First-principles data

formula; symmetry; system; theory; average outward breathing displacement of the defect's nearest neighbours [Å]; largest host-atom relaxation distance [Å]
tantalum(III) nitride; P-3m1; neutral Vac_Ta defect, 36-atom supercell; r2SCAN; 0.049; 0.151
Al8GaInAs10; P1; neutral Vac_As defect (site 8 of 10), 40-atom supercell; PBE; -0.288; 0.471
GeSi4C4Sn; P3m1; neutral Vac_Si defect (site 3 of 4), 30-atom supercell; r2SCAN; 0.420; 0.509
KRbBrI; R3m; neutral Br_I defect, 28-atom supercell; LDA; -0.116; 0.123
Hf5ZrTiN7; Cm; neutral N vacancy (site 5 of 7), 42-atom cell; r2SCAN; 0.023; 0.035
SnZrS2Se2; P3m1; neutral Zr_Sn defect, 24-atom supercell; PBE+D3(BJ); -0.024; 0.127
Zr8C3N5; P1; neutral C vacancy (site 3 of 3), 32-atom cell; PBEsol; 0.081; 0.100
Al2Ru4NbTi; R-3m; neutral Vac_Al defect, 32-atom supercell; PBE; 0.004; 0.038
rock-salt hafnium(III) nitride; -; neutral Vac_Hf defect, 32-atom supercell; LDA; 0.052; 0.052
Al2NiRu; Fm-3m; neutral Ru_Ni defect, 32-atom supercell; PBEsol; -0.011; 0.041
MoW3Se8; P-6m2; neutral Vac_Se defect (site 1 of 4), 36-atom supercell; rev-vdW-DF2; -0.086; 0.095
Al6Se5S; Cm; neutral Se vacancy (site 1 of 5), 36-atom cell; PBE+D3(BJ); -0.303; 0.358